According to DFT (r2SCAN), Zr3Ta2AlC2 in P3m1 has a lattice parameter a of 3.193 Å and a lattice parameter c of 15.03 Å.
According to DFT (r2SCAN), TiV in P4/nmm, #129 has a lattice parameter a of 3.062 Å, a lattice parameter c of 6.509 Å, a mass per unit volume of 5.376 g/cm^3, a mean NN distance of 2.619 Å and a shortest interatomic distance d_min of 2.496 Å.
According to DFT (r2SCAN), Zn substituting for Fe in Co2FeAl in Fm-3m, #225 (1 in 8) has a lattice parameter a of 5.663 Å, an average bond length at the dopant site (8 nearest neighbors) of 2.485 Å and a ΔV/V (per-atom volumes) of 0.224 %.
At the DFT (r2SCAN) level, F substituting for O (site 7 of 8) in CaLa3Ti4O12 in Pm, #6 (1 in 24) shows a lattice parameter a of 5.529 Å, a b of 7.860 Å, a lattice parameter c of 5.575 Å, an average bond length at the dopant site (2 nearest neighbors) of 2.114 Å and a ΔV/V (per-atom volumes) of 0.730 %.